| Crystal | Symmetry | Functional | Remark | Log10 of O's tracer diffusion coefficient (or its upper limit) at 1200 K with 2% of its sites empty, in dynamics under a potential corrected by DFT [cm²/s] | Log ionic conductivity of O (or its upper limit) at 1200 K with 2% of its sites empty [log₁₀ of S/cm] |
|---|---|---|---|---|---|
| monoclinic CoNbO4 | C2/m, #12 | PET-MAD corrected by r2SCAN+U, by classical dynamics | an upper limit | -8.33 | -2.80 |